Simulation summary

Crystal  Method  Result
P63/mmc InSe(0001) on P63/m LaBr3(10-10)  r²SCAN+rVV10 with HSE06 band edges  valence band offset (film relative to the substrate) 1.99 eV; conduction band offset (film relative to the substrate) -1.29 eV
cubic ZnS(110) on a ZnAl$_{2}$Se$_{4}$(100) substrate  r²SCAN+rVV10  separation work 0.220 J/m^2; shortest film–substrate distance 2.39 Å; potential step due to the interface dipole -0.589 eV